Simulation summary

## V_O–H complex near the m-HfO₂(001)/a-SiO₂ interface, 2.0 Å into the amorphous SiO2 from interface 1
r²SCAN results
remark: one site in one model; one charge is only metastable; the passivant doesn't stay bonded at the defect; includes a wider rearrangement of the stack; the same calculation in HSE06 missed its lab check
transition level above valence band of monoclinic HfO2 (+2/+1): -0.26 eV